Calculated properties

Sb4S2SeTe3 (space group Cm) by r²SCAN+D3(BJ) -> electron effective mass 0.54 mₑ
FeLa2LiO6 (space group R-3, rhombohedral) by HSE06 hybrid DFT (remark: not the ground state) -> calculated widest DOS gap near the Fermi level EF 2.416 eV, calculated E_LUMO − E_HOMO 2.416 eV, maximum spin magnetic moment on a single atom 2.794 Bohr magnetons
BiRu2O6 (space group P-31m, trigonal), (11-20)-oriented surface, 5.2 Å film by HSE06 hybrid DFT -> work function 5.85 eV
Pt3Ni4 (space group Immm), (010) surface, 3.6 Å film by WC (remark: doubtful: it includes the strain energy of another functional's geometry) -> specific surface energy 2.71 J/m^2
Cu2Co4Nb5Ta (space group I4/mmm, tetragonal) by HSE06 hybrid DFT -> E_f 0.23 eV atom⁻¹
FrLiPo (space group P4/nmm) by r²SCAN+SOC -> hole effective mass (harmonic mean over directions) 0.473 mₑ
monoclinic EuI2, (0 1 0)-oriented surface, 8.1 Å film by HSE06 hybrid DFT -> calculated band gap Eg 3.02 eV
anticotunnite Mg2Si, silver atom occupying a magnesium lattice site (12-fold site), 1 in 16 by DFT-LDA (remark: doubtful: it includes the strain energy of another functional's geometry) -> substitution energy -0.07 eV
AuCuO2 (space group P63/mmc, hexagonal), (10-10)-oriented surface, 12.9 Å film by r2SCAN meta-GGA -> mean nearest-neighbour (NN) spacing 1.980 Å, extent of the slab's atomic coordinates along the surface normal 11.94 Å, min. internuclear distance 1.923 Å
Ag2CdSnTe3Se (space group Cm) by HSE06 hybrid DFT -> calculated band gap Eg 0.60 eV
CuGd3O6 (space group P-1, triclinic) by r2SCAN meta-GGA -> electron effective mass 1.99 mₑ
GaCoGe (space group P4/nmm, tetragonal) by BEEF-vdW -> calculated band gap Eg 0.00 eV
As (space group P-3m1, trigonal), sheet, 2 layers by DFT (PBEsol) -> calculated minimum direct band gap 1.566 eV [experimental value: bulk As (black arsenic, Cmce): band gap = 0.3 eV (direct, bulk)]
ZnPtMg (space group F-43m, cubic) by HISS (remark: doubtful) -> density of electronic states g(E) within roughly 0.4 eV on either side of the Fermi level 0.300 states/eV per atom
ScCu2AlGa2 (space group Cccm) by r2SCAN meta-GGA (remark: doubtful: the cell and its end members may not have kept one structure) -> enthalpy of mixing ΔH_mix from the P6/mmm end members ScCu2Al3 and ScCu2Ga3 -14.12 meV/atom
GaCu2Pt5 (space group Pbam, orthorhombic), (1 0 0)-oriented surface, 8.1 Å film by BEEF-vdW (remark: doubtful: it includes the strain energy of another functional's geometry) -> specific surface energy 1.76 J/m^2
Bi2Mn2Ba (space group I4/mmm, tetragonal), (1 0 0)-oriented surface, 9.1 Å film by HSE12 (remark: not the ground state; doubtful: it includes the strain energy of another functional's geometry) -> specific surface energy 0.76 J/m^2
Mo3W4Ta (space group Pmmm, orthorhombic), neutral molybdenum on the tantalum site, 32-atom cell by r2SCAN meta-GGA -> average outward displacement of the defect's nearest neighbors -0.021 Å, maximum atomic displacement in the host lattice 0.021 Å
Hg2Zn4S3Se3 (space group P1), neutral S interstitial, 24-atom cell by r2SCAN meta-GGA -> maximum atomic displacement in the host lattice 0.967 Å
NiIr2O6 (space group P42/mnm, tetragonal), (0 0 1)-oriented surface, 18.5 Å film by DFT (PBEsol) (remark: doubtful) -> electron spin polarization in an energy window around EF 4.62 %
Ge3C (space group R-3m, rhombohedral), (11-20)-oriented surface, 7.3 Å film by DFT (PBEsol) -> work function 4.50 eV
auricupride (Cu3Au), antimony atom occupying a copper lattice site, 1 in 24 by HSE06 hybrid DFT -> density of electronic states g(E) within roughly 0.4 eV on either side of the Fermi level 0.225 states/eV per atom
Sn3AlAu2Ag10 (space group P4mm, tetragonal), middle pair by HISS (remark: doubtful: it includes the strain energy of another functional's geometry) -> pair binding energy (negative = bound) 0.164 eV
PdLaSb2 (space group P4/nmm, tetragonal), (1 0 0)-oriented surface, 4.5 Å film by HSE06 hybrid DFT (remark: doubtful) -> work function 4.10 eV